Simulation summary

Formula, Space group, Functional, Remark, Result
TaBe, "Cmcm, #63", r²SCAN, -, interband part of Im ε(ω) at a photon energy of 0.5 eV 58; interband part of Im ε(ω) at a photon energy of 0.75 eV 43; interband part of Im ε(ω) at a photon energy of 1 eV 34; interband part of Im ε(ω) at a photon energy of 1.25 eV 21; interband part of Im ε(ω) at a photon energy of 1.5 eV 12; interband part of Im ε(ω) at a photon energy of 2 eV 8.6
Mn3PdAl4, Pmmm, r²SCAN, -, DOS at EF 0.44 per eV per atom
(SCl₃)(AsF₆), "P2₁2₁2₁, #19", HSE, -, calculated minimum direct energy gap 5.23 eV; calculated band gap including spin-orbit coupling 5.21 eV
Ti₅Al₂Sn, "I4/mmm, #139", r²SCAN, "metallic, and in good metals electrons carry most of the heat", bulk-to-shear modulus ratio 1.65; longitudinal wave velocity 6.44 km s⁻¹; speed of sound (transverse waves) 3.73 km s⁻¹; Debye velocity 4.14 km s⁻¹; Debye temperature (ΘD) 479 K; κ_min 1.2 W/m·K